## diffusion of the pair of substitutional C and a vacancy on N sites along the Σ5 (310)[001] symmetric tilt grain boundary in rock-salt TiN
RPBE results
remark: not checked against measurements
segregation energy referenced to the identical defect in bulk TiN (negative values favor segregation): -0.38 eV